Within GGA-PBEsol, transgranular (lattice) diffusion of F in fcc Cu (remark: the same calculation in r2SCAN missed its lab check) is found to have a sum of migration energy and any defect formation energy of 1.21 eV.